Simulation summary

1. Tl₂MnSnCl₆ (R-3): r²SCAN (remark: not the ground state) computed widest band gap in the vicinity of the Fermi level 2.137 eV, computed gap between the highest occupied and lowest unoccupied levels 2.137 eV
2. potassium monoferrite (I4̄2d), rubidium substitutional on potassium, 1 in 8: r2SCAN+rVV10 computed widest band gap in the vicinity of the Fermi level 2.424 eV, computed gap between the highest occupied and lowest unoccupied levels 2.424 eV